N3≡Ga• dangling bond near the SiO2/GaN polar-face interfaces, 0.7 Å into the GaN from interface 1, the Ga face, (0001), of GaN against SiO2, total charge 0, reaction: Ga• + HCl → Ga-Cl + H
functional: DFT-r2SCAN
remark: one path at one site in one model; the released atom ends up bonded, not free; an end point may not be fully relaxed; the climb out of an intermediate well exceeds this barrier; more than one step, with one saddle converged; not checked against measurements
reverse reaction barrier: 0.28 eV

amorphous InZnO_x (In/Zn = 1/3), In atom (with a share of the trapped electrons; neighbours O at 2.03, 2.17 and 2.18 Å; nearest metal Zn at 2.51 Å; 3.35 Å from the defect) at interstitial H (charge -1; as a hydroxyl; nearest metals Zn at 2.5 Å, Zn at 2.6 Å, Zn at 2.7 Å, Zn at 2.7 Å and In at 2.9 Å)
functional: DFT-r2SCAN
remark: such values missed their lab check, which had only other elements; a learned potential made the glass; it may ionize in a larger cell; metals trap two of the electrons, and in HSE06 such forms are almost never as stable as charge +1; includes a lasting rearrangement of the glass
indium-115 quadrupolar coupling C_Q: -377 MHz
EFG asymmetry parameter η: 0.59

amorphous GaZnO_x (Ga/Zn = 2/1), Ga atom (neighbours O at 1.79, 1.84, 1.88 and 1.90 Å; nearest metal Zn at 2.89 Å; 2.29 Å from the defect) at interstitial H (charge +1; as a hydroxyl; nearest metals Ga at 2.3 Å, Zn at 2.4 Å, Ga at 2.5 Å, Ga at 2.5 Å and Zn at 2.6 Å)
functional: LAK on r2SCAN geometries
remark: such values missed their lab check; a learned potential made the glass; the sign means little, as η is near 1
⁷¹Ga C_Q: 16.0 MHz
EFG asymmetry parameter η: 0.90

W diffusion along the Cu(111)/β-Si3N4(0001) coincidence interface, 9:1 surface unit cells, twist angle 0°, in-plane strain in Si3N4 of -0.3% and -0.3%
functional: DFT-PBEsol
remark: the same calculation in r2SCAN missed its lab check; an idealized interface
activation energy Q for diffusion parallel to [-101], incl. any defect formation: 2.06 eV
activation energy Q for diffusion parallel to [1-21], incl. any defect formation: 2.06 eV

HfSiO4 (I41/amd), Si on Hf's site next to Si on Hf's site, charge -2
functional: DFT-r2SCAN
net Bader charge of one oxygen atom located 3.6 Å from the center of the defect, for the higher-valued of 2 kinds of site there: -1.46 e
O Bader charge averaged over 2 atoms located 3.8 Å from the center of the defect: -1.44 e
atoms-in-molecules (AIM) charge of one silicon atom 3.9 Å from the defect's center: 3.18 e
atoms-in-molecules (AIM) charge of one oxygen atom 4.2 Å from the defect's center: -1.45 e
atoms-in-molecules (AIM) charge of one silicon atom 4.3 Å from the defect's center: 3.20 e
atoms-in-molecules (AIM) charge of one hafnium atom 5.2 Å from the defect's center: 2.71 e

β-Si3N4(0001) with respective NH2 and NH surface densities of 6.0 and 6.0 nm⁻², reaction N-H* + ZrCp(NMe2)3 → N-Zr(NMe2)3* + CpH (first ligand exchange), slab area 1.50 nm² per cell
functional: RPBE//r2SCAN+rVV10
remark: r2SCAN+rVV10 missed its lab check on barriers; a higher saddle may lie on the way
energy barrier relative to the adsorbed reactants: 2.83 eV
E(TS) − E(separated reactants): 3.28 eV
reverse energy barrier from the product state before desorption: 1.30 eV
overall activation energy (maximum energy increase from any state to any later state, including desorption): 3.28 eV

diamond (C), carbon-carbon pair (C_i–C_i), charge -1, C1 symmetry, local vibrational mode: the 5th highest of 9 found about its light atoms
functional: DFT-r2SCAN
fractional contribution to the mode kinetic energy from one C neighbor 1.43 Å from the defect's C: 0.21
kinetic-energy weight of the mode on the defect C less distant from its closest C: 0.12
fractional contribution to the mode kinetic energy from one C neighbor 1.40 Å from the defect's C: 0.12
fractional contribution to the mode kinetic energy from one C neighbor 1.28 Å from the defect's C: 0.08
fractional contribution to the mode kinetic energy from one C neighbor 1.36 Å from the defect's C: 0.05
mode kinetic-energy fraction on the defect's C with the larger nearest C-C separation: 0.03

ordered Hf0.5Zr0.5O2 (Pc, monoclinic), hydrogen-aluminum pair (H_i–Al_Zr), total magnetization (μB): 0 for q = 0, 1 for q = -1
functional: HSE06 + one-dimensional multiphonon theory
remark: one charge is never the lowest (negative U); from an extrapolated curve; such values missed their lab check badly, and real capture can be far faster
direct non-radiative multiphonon capture cross-section for electrons at 300 K, defect initially in charge state 0: 2.2e-16 cm²
direct non-radiative multiphonon capture cross-section for electrons at 150 K, defect initially in charge state 0: 4.3e-17 cm²
direct non-radiative multiphonon capture cross-section for electrons at 450 K, defect initially in charge state 0: 5.3e-16 cm²
nonradiative electron capture coefficient at 300 K, direct multiphonon emission, for a center initially in charge state 0: 1.9e-09 cm³/s
thermal activation energy of σn near 300 K, electron capture at q = 0: 0.06 eV

an O vacancy in amorphous In-Sn-Zn oxide (In:Sn:Zn = 4:1:1), mean over sites
functional: DFT-HSE06
remark: a learned potential made the glass; probably too shallow; leaves out levels buried in the valence band, so may be too shallow; some of its traps are shallow in r2SCAN, and may ionise in a larger cell
Ed − EC (filled KS defect level), q = 0: -0.76 eV

reaction Al(CH3)2ClF* + ZrF3* → Zr(CH3)F3* + Al(CH3)ClF* on Al-terminated D023-ZrAl3(110)
functional: harmonic transition-state theory on optB88-vdW//rev-vdW-DF2
remark: the same calculation in rev-vdW-DF2 missed its lab check on barriers; the saddle is only one stage's, and another may be higher; the barrier may be too low, as DFT didn't follow the whole path; DFT didn't follow the whole path
log₁₀(k1/s⁻¹), forward step, per site with θ = 1 for each adsorbed reactant, T = 200 °C: 2.3
log₁₀(k1/s⁻¹), forward step, per site with θ = 1 for each adsorbed reactant, T = 300 °C: 4.0
log₁₀(k1/s⁻¹), forward step, per site with θ = 1 for each adsorbed reactant, T = 400 °C: 5.2
log₁₀(k_−1/s⁻¹), reverse step, per site with θ = 1 for each reacting adsorbate, T = 300 °C: -0.6

Ga_Hf defect near the interface between amorphous HfO2 and the amorphous InGa3Zn2O8 beneath it, 1.7 Å from interface 1 in a-HfO2, coordinated by 5 O
functional: TASK
remark: one site in one model; shallow levels aren't counted
most stable defect charge state with the Fermi energy at the amorphous InGa3Zn2O8 valence-band edge: 0.00 e
stable charge state at the CBM of amorphous InGa3Zn2O8: -1 e

amorphous GeO2, reaction Ge-O + NH3 → Ge-NH2 + H-O of one molecule with one Ge-O bond, at one 1.75 Å bond picked for a low transition state, with the attacked Ge bonded to 4 O, and the leaving O to 2 Ge at an angle of 160° to the bond
functional: r2SCAN on r2SCAN+rVV10 geometries
remark: not checked against measurements; a learned potential made the glass
encounter complex energy relative to the infinitely separated molecule and glass: -0.97 eV

interstitial H near the interface of HfO2 on Si(001), 0.2 Å into the Si from interface 1, the upper (001) face of Si against HfO2, bonded to 1 O at charge +1, bonded to 2 Hf at charge -1
functional: DFT-r2SCAN
remark: one site in one model; shallow levels aren't counted; its depth differs with its charge
single stable charge state over the full range of EF in the Si gap: 1 e

solid Zr(C13H14)(OMe)(Me) (C13H14 has SMILES CC(C)(c1ccc[cH-]1)c1ccc[cH-]1), molecular solid, P21/c, 4 f.u. per primitive cell
functional: PBE0-D4//rev-vdW-DF2
remark: the same calculation in rev-vdW-DF2 missed its lab check on differences between like compounds
ΔH_subl at T = 298 K: 87.9 kJ mol⁻¹

Si, oxygen-fluorine pair (O_i–F_i), total magnetization (μB): 0 for q = +1, 1 for q = 0
functional: DFT-r2SCAN
remark: one charge is never the lowest (negative U); from an extrapolated curve; such barriers missed their lab check, and real ones can be far lower
classical e⁻ capture barrier (CCD curve crossing, q_initial = +1): 0.07 eV

MoBr4 on the Si-terminated (112) surface of tetragonal MoSi2 bearing 4.0 N(CH3)2 species per nm², cell cross-section 1.24 nm^2
functional: r2SCAN+rVV10//rev-vdW-DF2
remark: the same calculation in rev-vdW-DF2 missed its lab check on clean surfaces; an adsorbed state may be short-lived; it may split as it lands; it binds differently on the clean surface
adsorption energy difference from the bare surface (positive if weaker): 2.37 eV

step MoOF4* + Si* → MoOF3* + SiF* on Mo(110) with a preadsorbed Si coverage of 10.7 nm⁻², cell cross-section 1.12 nm^2
functional: harmonic transition-state theory on r2SCAN+rVV10//rev-vdW-DF2
remark: the same calculation in rev-vdW-DF2 missed its lab check on clean surfaces' barriers; an adsorbed state may be short-lived; a lower path, on which other bonds change too, may exist; the barrier may be too low, as DFT didn't follow the whole path; DFT didn't follow the whole path; may be too fast, as any rise to the separated fragments isn't counted
log₁₀(k1/s⁻¹), forward step, per site with θ = 1 for each adsorbed reactant, T = 200 °C: 3.9
log₁₀(k1/s⁻¹), forward step, per site with θ = 1 for each adsorbed reactant, T = 300 °C: 5.4
log₁₀(k1/s⁻¹), forward step, per site with θ = 1 for each adsorbed reactant, T = 400 °C: 6.4

AlN, layered hexagonal, buckling suppressed by constraint, cation-site dopants Ca (8.33%) and Ti (8.33%), εxx = εyy = 0% referred to the wurtzite phase's (0001) plane, one SQS realization, Al40Ca4Ti4N48
functional: r2SCAN+rVV10
remark: not checked against measurements
ΔE relative to the wurtzite film: 366.7 meV per formula unit

gas-phase reaction NiCp2 + HF → NiCpF + CpH
functional: CCSD(T)//PBE0-D3(BJ)
remark: not checked against measurements; the program warned about an electronic state
enthalpy change of the reaction at 298 K: 82.7 kJ mol⁻¹

the gas-phase protolysis IrCl3 + N2H4 → Ir(NH2NH)Cl2 + HCl
functional: PW6B95-D3(BJ)//ωB97X-D3(BJ)
remark: the same calculation in ωB97M-V missed its lab check on activation energies; strong spin-orbit coupling is left out
H(TS) − H(separated reactants) at 298 K for triplet step 1 of 2: -51.2 kJ mol⁻¹

the reaction SiH3Cl* → SiH2Cl* + H* on Si-terminated PtSi(011) (axes b < a < c) precovered with 3.8 CH3 per nm², 1.58 nm² cell
functional: optB88-vdW//rev-vdW-DF2
remark: the same calculation in rev-vdW-DF2 missed its lab check on clean surfaces' barriers
activation energy from the adsorbed reactant: 0.31 eV
reverse activation energy relative to the separately adsorbed products: 1.53 eV

bare Al(111) surface, ordered monolayer of the phosphonic acid C7H9O3P (R-PO(OH)2 → RPO3H* + ½ H2, R = benzyl)
functional: rev-vdW-DF2
remark: this kind of calculation missed its lab check
packing density with the lowest energy per molecule among 3.63, 4.15 and 4.84: 3.63 molecules/nm²

(2×2)-O_fcc/Ir(111) at θ_O = 0.25, C atom (bonded to 3 C and Ir) of intact adsorbed (1,5-cyclooctadiene)(ethylcyclopentadienyl)iridium, areal coverage of 0.98 per square nanometer
functional: RPBE ΔSCF on r2SCAN+rVV10 geometries
remark: its lab check passed, but had no case like this
C 1s core-level binding energy relative to EF (calibrated against one experimental peak): 285.05 eV

AlN (P63mc, hexagonal), ordered alloy with Ge on 1 of 8 Al sites, wurtzite, charge-neutral Al7GeN8 supercell, space group P3m1
functional: DFT-r2SCAN
remark: good to about 1 Å³
(V_alloy − V_host) per Ge atom: 6.0 Å3

antiferrodistortive TiSrO3, titanium-site iridium (IrTi), q = +1, S = 1, approximate C1 symmetry
functional: DD-PBE0 on HSE06 geometries
remark: some of the distortion may be the host's own
net unpaired spin on all iridium atoms combined: 1.13 electrons
net unpaired spin on all oxygen atoms combined: 0.85 electrons
net unpaired spin on all strontium atoms combined: 0.01 electrons
net unpaired spin on all titanium atoms combined: 0.01 electrons

single interstitial Sn atom in a-In2O3, EF at midgap
functional: DD-PBE0 on r2SCAN geometries
remark: not checked against measurements; a learned potential made the glass; the cell was lower at charge +3, which isn't counted
minimum-energy charge state q: 4 e

gaseous BCl2(AsH3), name: (arsine)dichloroboron
functional: binary-encounter-Bethe (BEB) theory on G0W0 levels//ωB97X-D3(BJ)
remark: not checked against measurements
total electron impact ionisation cross-section at 8 eV: 0.290 Å²
total electron impact ionisation cross-section at 10 eV: 0.693 Å²
total electron impact ionisation cross-section at 12 eV: 1.28 Å²
total electron impact ionisation cross-section at 15 eV: 3.14 Å²
total electron impact ionisation cross-section at 20 eV: 6.80 Å²
total electron impact ionisation cross-section at 30 eV: 11.4 Å²

Si substituting for C close to the interface between SiO2 and 4H-SiC(1-100), 5.6 Å past interface 2 into 4H-SiC, position bonded to 4 silicon atoms
functional: DFT-HSE06
remark: one site in one model
total spin magnetization in charge state +1: 1 μ_B
nearest-neighbor distance of the Si atom, to Si, charge state +1: 2.168 angstrom
IAO partial charge on Si (charge state +1): -0.11 e
maximum on-site spin moment from Hirshfeld partitioning, on Si, charge state +1: 0.23 μ_B

cleavage of the Si-O bond of Si(OH)2-O by HF with HCl in aqueous solution, ring Si(OH)2O(SiH2O)2 (cluster model of strained SiO2), 3 more waters included explicitly, 1 mol dm⁻³ etchant with its components already associated, proceeds associatively
functional: PBE0-D3(BJ)/SMD//B3LYP-D4
remark: this method missed its lab check; in ωB97M-V/SMD it lies below a neighboring minimum, so is no barrier from that side; the vibrations don't confirm a saddle
ΔG(separated reactants → TS2) at 25 °C (H transfer): 46.9 kJ mol⁻¹

single interstitial Pt atom in a-Ru70Ta30, initially placed in the largest voids and relaxed, averaged over sites
functional: DFT-r2SCAN
remark: a learned potential made the glass
QTAIM charge of Pt at the equilibrium position: -1.11 e
Bader volume of Pt at rest: 18.3 Å3
on-site magnetic moment of platinum in its relaxed configuration: 0 μ_B
distance from Pt to its nearest neighbor at rest: 2.56 angstrom

isolated H adatom on clean anatase TiO2(101)
functional: transition-state theory on PBEsol with r2SCAN+rVV10's prefactor
remark: the same calculation in r2SCAN+rVV10 missed its lab check on barriers
Γ_hop per path in the easiest direction at 25 °C: 270000 s⁻¹
Γ_hop per path in the easiest direction at 100 °C: 9e+06 s⁻¹
Γ_hop per path in the easiest direction at 250 °C: 5e+08 s⁻¹
Γ_hop per path in the easiest direction at 400 °C: 4.7e+09 s⁻¹

initially bare ZrN(100), after adsorbing 9.5 Br per nm², 0.84 nm² cell
functional: r2SCAN+rVV10
mean Bader charge of added Br bonded to 2 Zr: -0.54 e
mean Br-Zr bond distance for added Br coordinated to 2 Zr: 2.698 angstrom